First-principles data

Compound & Space group & System & Functional & Result \\
\hline
Ti8Al2C3N3 & P-3m1 & - & r2SCAN & density of states N(E) averaged over approximately E$_{F}$ ± 0.4 eV 0.311 states/eV per atom \\
tetragonal TaRh$_{4}$Al$_{5}$ (110) surface & No. 123 & slab thickness = 8.3 Å & SG4 & WF 4.6 eV \\
trigonal Nb$_{2}$W$_{2}$S$_{5}$Te$_{3}$ & No. 156 & vanadium dopant on a Nb site (site 2 of 2), 1 out of 6 & r2SCAN & density of states N(E) averaged over approximately E$_{F}$ ± 0.4 eV 0.267 states/eV per atom; largest atomic spin magnetic moment 1.437 μ_B \\
CdGeN$_{2}$ & - & (010)-oriented film, ≈14-Å-thick layer with the outermost Cd substituted by Mg, indices in the ordered crystal's lattice basis & r2SCAN & E$_{vac}$ − E$_{CBM}$ 4.2 eV \\
tetragonal UIrSi$_{3}$ & No. 107 & Pd$_{Ir}$ center, 1 out of 5 & OFR2 & density of states N(E) averaged over approximately E$_{F}$ ± 0.4 eV 0.784 states/eV per atom; spin polarization P close to the Fermi level 55.70 %; total spin magnetic moment of the cell 12.34 μ_B; largest atomic spin magnetic moment 2.260 μ_B \\
ZrTi6Sn3Si & R3m & - & PBEsol & volume 18 Å^3/atom \\
tetragonal Nb$_{2}$Pd$_{9}$Bi & No. 123 & W$_{Nb}$ center, 1 out of 4 & WC & density of states N(E) averaged over approximately E$_{F}$ ± 0.4 eV 0.809 states/eV per atom \\
K2W2O7 & P21/c & (010) surface, 13.7 Å film & HSE06 & E$_{vac}$ − E$_{CBM}$ 2.7 eV \\
orthorhombic MnVSb$_{2}$O$_{8}$ (010) surface & No. 65 & slab thickness = 9.8 Å & HSE06 & valence band maximum below the vacuum level 6.5 eV \\
monoclinic LaCrOSe$_{2}$ (010) surface & No. 12 & slab thickness = 5.8 Å & HSE06 & calculated band-gap energy 1.0 eV \\
tetragonal CaPd$_{2}$GeSi (100) surface & No. 107 & slab thickness = 8.4 Å & v2-sregTM & density of states N(E) averaged over approximately E$_{F}$ ± 0.2 eV 0.568 states/eV per atom \\
SrIr$_{2}$Si$_{2}$ & - & (100)-oriented film, ≈8-Å-thick layer with the outermost Ir substituted by Ru, indices in the ordered crystal's lattice basis & HSE06 & WF 3.6 eV \\
monoclinic ordered Ga$_{0.4}$Al$_{0.6}$P & No. 5 & - & HSE03 & calculated band-gap energy 2.1 eV \\
HgZnS2 & R3m & (11-20) surface, 5.9 Å film & PBEsol & E$_{surf}$ 0.3 J m-2 \\
Cu2HgSiS2Se2 & C2 & B substituting for Si, 1 in 4 & r²SCAN+D3(BJ)-ATM & ΔE$_{sub}$ 1.2 eV \\
tetragonal RbF$_{2}$ & No. 139 & Cs$_{Rb}$ center, 1 out of 8 & r2SCAN & density of states N(E) averaged over approximately E$_{F}$ ± 0.4 eV 0.753 states/eV per atom \\